First-principles data

The (101) surface of VRhZn (#129) (half a layer of Rh termination above VZn) was studied in DFT (r2SCAN), where its tensile surface stress averaged over directions equals 4.2 N/m.
The (001) surface of GdAu2Si2 (I4/mmm) (ending in half a plane of Gd over Si) was studied in DFT (r2SCAN), where its outer atoms move out from slab middle (Gd) equals -0.40 Å.
Within DFT (r2SCAN), B1 strontium oxide is found to have an energy above hull of 0.0 meV/atom, a cohesive energy of 5.29 eV/atom and a density of 5.01 g/cm³. In the lab, SrO (Fm-3m) shows a cohesive energy of 5.2 eV per atom and a density of 5.04 g/cm³.
Germanium replacing aluminum neighboring magnesium replacing aluminum (GeAl–MgAl) in α-alumina was studied in hybrid DFT (HSE06) (remark: some electrons of Ge_Al–Mg_Al(-4) may be the host's own; some electrons of Ge_Al(-3) may be the host's own), where its binding energy (positive if they attract) (Ge_Al(-3) + Mg_Al(-1) → Ge_Al–Mg_Al(-4)) equals -0.95 eV.
Erbium replacing cadmium (ErCd) in Cu2CdSnTe2S2 (#42) (at the defect's most favorable μ limit) was studied in r2SCAN+rVV10 with HSE06 band edges, where its formation energy with Fermi level at valence band top (charge +1) equals 1.10 eV, its formation energy with Fermi level at valence band top (charge 0) equals 1.66 eV and its formation energy with Fermi level at valence band top (charge -1) equals 2.62 eV.
N migration by the vacancy mechanism in BeO (wurtzite, on O's site, paired with a vacancy of O, charge -1) was studied in hybrid DFT (HSE06) (remark: At the highest saddle the closed shell isn't the lowest electronic state; this method missed its lab check), where its migration barrier (within the (0 0 1) plane) equals 5.39 eV.
A neutral barium vacancy (VBa) in Ba3BiP (#62) (under barium-rich conditions, 8d position at fractional coordinates 0.19, 0.06, 0.69) was studied in r2SCAN+rVV10, where its formation energy equals 4.4 eV.
Cu2WTe4 (#121) was studied in r2SCAN+rVV10, where its exfoliation energy equals 23.3 meV/Å², its exfoliation energy equals 109 meV/atom and its layer ionisation energy equals 4.76 eV.
Within DFT (r2SCAN), Th2Re2Si2C (#12) is found to have a states at Fermi level with spin-orbit coupling of 0.24 per eV per atom.
Chlorine replacing oxygen (ClO) in thoreaulite (SnTa2O6) (at (0.07, 0.08, 0.59), Wyckoff 8f) was studied in r2SCAN with HSE06 band edges, where its transition level above valence band (+1/0) equals 2.56 eV and its transition level below conduction band (+1/0) equals 0.47 eV.
A neutral calcium vacancy (VCa) in Ca2MgZnBi4 (#119) (Ca-rich growth conditions) was studied in r2SCAN+rVV10, where its formation energy equals 2.7 eV.
Within DFT (r2SCAN), the (001) surface of NdFe2Si2 (I4/mmm) (ending in half a plane of Nd over Si) (remark: 4f moments left out) is found to have a moment within spheres of topmost atoms (Fe) of 2.64 μB.